DFT results

compound & symmetry & theory & result \\
\hline
Co4Si & P-1 & DFT (r2SCAN) & avg. Bader charge (Co) -0.03 e; avg. Bader charge (Si) 0.10 e \\
Si$_2$C$_3$H$_6$Cl$_4$ & #2 & r2SCAN+rVV10 & avg. Bader charge (Si) 2.93 e; avg. Bader charge (C) -1.04 e; avg. Bader charge (H) 0.06 e; avg. Bader charge (Cl) -0.78 e \\
AlNiY & #62 & DFT (r2SCAN) & avg. Bader charge (Y) 1.54 e; avg. Bader charge (Ni) -2.20 e; avg. Bader charge (Al) 0.66 e \\
BrCl$_3$Re & #12 & r2SCAN+rVV10 & avg. Bader charge (Re) 1.58 e; avg. Bader charge (Br) -0.31 e; avg. Bader charge (Cl) -0.42 e \\
Sc3MgN & P21/m & DFT (r2SCAN) & avg. Bader charge (Sc) 0.87 e; avg. Bader charge (Mg) -0.39 e; avg. Bader charge (N) -2.06 e \\
Bi$_2$MnTi$_4$ & #140 & DFT (r2SCAN) & avg. Bader charge (Ti) 1.07 e; avg. Bader charge (Mn) -1.72 e; avg. Bader charge (Bi) -1.27 e \\
Nb$_5$Ta$_4$Ti$_2$ & #2 & DFT (r2SCAN) & avg. Bader charge (Ti) 0.95 e; avg. Bader charge (Ta) -0.38 e; avg. Bader charge (Nb) -0.08 e \\
BaPd$_2$Sr$_2$ & #127 & DFT (r2SCAN) & avg. Bader charge (Ba) 0.62 e; avg. Bader charge (Sr) 1.24 e; avg. Bader charge (Pd) -1.55 e \\
AmBaCaO$_6$Sb & #15 & DFT (r2SCAN) & avg. Bader charge (Ba) 1.57 e; avg. Bader charge (Ca) 1.62 e; avg. Bader charge (Am) 2.06 e; avg. Bader charge (Sb) 3.01 e; avg. Bader charge (O) -1.38 e \\
AuGe$_2$Sc$_2$ & #127 & DFT (r2SCAN) & avg. Bader charge (Sc) 1.54 e; avg. Bader charge (Au) -1.14 e; avg. Bader charge (Ge) -0.97 e \\
Ba9Bi3N2 & P-3m1 & r2SCAN+rVV10 & avg. Bader charge (Ba) 1.08 e; avg. Bader charge (Bi) -1.92 e; avg. Bader charge (N) -1.83 e \\
CuInS$_3$Ti & #11 & DFT (r2SCAN) & avg. Bader charge (Cu) 0.47 e; avg. Bader charge (In) 0.78 e; avg. Bader charge (Ti) 1.82 e; avg. Bader charge (S) -1.02 e \\